Computed values

## OSiO(ads) on Al$_3$Ti(110) with Al termination
rev-vdW-DF2 results
remark: the surface itself rearranges
smallest bond length between O of the adsorbate and Al of the surface: 1.88 Å
smallest bond length between Si of the adsorbate and Ti of the surface: 2.41 Å
smallest bond length between Si of the adsorbate and Al of the surface: 2.57 Å
longest O-Si bond length in the adsorbate: 1.79 Å

## oxygen adatom on a clean aluminum (111) surface, 0.91/nm² coverage
RPBE results
shortest O_ads–Al_surf bond distance: 1.87 Å

## Al(hfac)I adsorbed on Al-terminated θ-CuAl2(001), hfac: hexafluoroacetylacetonate
rev-vdW-DF2 results
smallest bond length between O of the adsorbate and Al of the surface: 1.87 Å
smallest bond length between C of the adsorbate and Al of the surface: 2.11 Å
intramolecular Al–I bond length of the adsorbed species: 2.49 Å
intramolecular Al–O bond length of the adsorbed species: 1.85 Å
longest Al-C bond length in the adsorbate: 2.46 Å
intramolecular O–C bond length of the adsorbed species: 1.53 Å

## SiMe3(OH) adsorbed on amorphous Al2O3 with 7.2 OH per nm², molecular adsorption, coverage 0.90 nm⁻²
r2SCAN+rVV10 results
remark: one small patch, and a learned potential made the glass; the surface is metastable, as it has a lower form
shortest O_ads–Al_surf bond distance: 1.97 Å
largest Δd(Si-O) on adsorption: 0.046 Å
largest Δd(Si-C) on adsorption: -0.020 Å

## O atom adsorbed on bare NiAl(110), 1.08/nm² coverage
vdW-DF2 results
shortest O_ads–Al_surf bond distance: 1.81 Å

## SiO adsorbed on Al/Sc-terminated Al3Sc(111)
rev-vdW-DF2 results
smallest bond length between O of the adsorbate and Al of the surface: 1.95 Å
smallest bond length between O of the adsorbate and Sc of the surface: 2.16 Å
smallest bond length between Si of the adsorbate and Al of the surface: 2.51 Å
intramolecular O–Si bond length of the adsorbed species: 1.90 Å

## H$_2$O* on Al/Co-terminated CoAl(110)
rev-vdW-DF2 results
smallest bond length between O of the adsorbate and Al of the surface: 2.11 Å
intramolecular O–H bond length of the adsorbed species: 0.98 Å

## Ru(chd)(CO)3 adsorbed on Al-terminated RuAl(100) precovered with 4.3 C2H5 per nm², 1.61 nm² cell, chd: 1,3-cyclohexadiene
rev-vdW-DF2 results
smallest bond length between O of the adsorbate and Al of the surface: 2.09 Å
longest Ru-C bond length in the adsorbate: 2.24 Å
d$_{max}$(C-C) within the adsorbate: 1.54 Å
longest C-O bond length in the adsorbate: 1.18 Å

## PO adsorbed on Al/Ir-terminated IrAl(110)
rev-vdW-DF2 results
smallest bond length between O of the adsorbate and Al of the surface: 1.84 Å
smallest bond length between P of the adsorbate and Ir of the surface: 2.32 Å
smallest bond length between P of the adsorbate and Al of the surface: 2.54 Å
intramolecular O–P bond length of the adsorbed species: 1.60 Å

## CH$_3$CH(CH$_3$)O adsorbate on Al-terminated γ-TiAl (110)
rev-vdW-DF2 results
smallest bond length between O of the adsorbate and Al of the surface: 1.90 Å
intramolecular C–C bond length of the adsorbed species: 1.52 Å
intramolecular C–O bond length of the adsorbed species: 1.47 Å

## CH$_3$O* on Al/Rh-terminated RhAl(110)
rev-vdW-DF2 results
smallest bond length between O of the adsorbate and Al of the surface: 1.97 Å
smallest bond length between O of the adsorbate and Rh of the surface: 2.31 Å
intramolecular C–H bond length of the adsorbed species: 1.10 Å
intramolecular C–O bond length of the adsorbed species: 1.45 Å